Simulation summary

Hf3SSe3Te2 (space group P3m1), neutral Te vacancy (site 1 of 2), 36-atom cell
functional: MS-PBEl
DOS within ~0.4 eV of E_F: 0.276 states/eV per atom

Al5Cr2Hf (space group #12), substitutional yttrium impurity at the hafnium site (Y_{Hf}), 1 in 4
functional: MS-B86bl
DOS within ~0.4 eV of E_F: 0.448 states/eV per atom
DOS spin polarization near E_F: -17.83 %
cell spin magnetic moment: 24.97 μB
max. atomic spin moment m_s: 3.170 μB

Al2IrRu3Ta2 (space group #99), neutral missing tantalum atom (v_{Ta}) (8-fold site), 32-atom cell
functional: HSE06 hybrid DFT
DOS within ~0.4 eV of E_F: 0.274 states/eV per atom

AgIrMo5Ti (space group #25)
functional: r2SCAN meta-GGA
DOS within ~0.4 eV of E_F: 0.938 states/eV per atom

UOTe (space group P4/nmm)
functional: DFT (PBEsol)
remark: doubtful
DOS within ~0.4 eV of E_F: 1.692 states/eV per atom
DOS spin polarization near E_F: 91.85 %

BiZrSc (space group #139), substitutional niobium impurity at the zirconium site (Nb_{Zr}), 1 in 10
functional: HSEsol
DOS within ~0.4 eV of E_F: 0.724 states/eV per atom

In2Au4Pd (space group #65), substitutional silver impurity at the indium site (Ag_{In}), 1 in 8
functional: MS-B86bl
DOS within ~0.4 eV of E_F: 0.348 states/eV per atom

Pt6VTa (space group #25)
functional: WC
DOS within ~0.4 eV of E_F: 0.726 states/eV per atom